compound	space group	functional	remark	formation enthalpy [eV/atom]
K4NiP2	No. 166	r²SCAN	not the ground state	-0.4